| Crystal | Space group | Theory | Energy of formation [eV per atom] |
|---|---|---|---|
| BaPbBi2 | Cmcm | PBEsol | -0.5 |